With DD-RSH-CAM, we obtain for the Ta_Zr defect in orthorhombic ZrO₂ in Pca2₁, no. 29 (remark: this method missed its lab check on levels) a zero-phonon energy for hole capture at a centre of charge 0 of 5.29 eV, a reorganization energy for hole capture by the q = 0 defect of 1.04 eV, a mean energy of the phonons coupled to hole capture by a centre of charge 0 of 79 meV, a Huang–Rhys factor (lower bound) for hole capture in the 0 charge state of 13.2, a classical activation energy for non-radiative capture of a hole by the defect with charge 0 of 4.33 eV and an emission peak energy for radiative hole capture in charge state 0 of 4.25 eV. With HSE06, we obtain for the Nᵢ defect in 3C-SiC in F4̄3m, no. 216 (remark: a lower state may be missing; this method missed its lab check on levels) a zero-phonon energy for hole capture at a centre of charge 0 of 1.12 eV, a reorganization energy for hole capture by the q = 0 defect of 0.44 eV, a mean energy of the phonons coupled to hole capture by a centre of charge 0 of 116 meV, a Huang–Rhys factor (lower bound) for hole capture in the 0 charge state of 3.8, a classical activation energy for non-radiative capture of a hole by the defect with charge 0 of 0.26 eV and an emission peak energy for radiative hole capture in charge state 0 of 0.68 eV.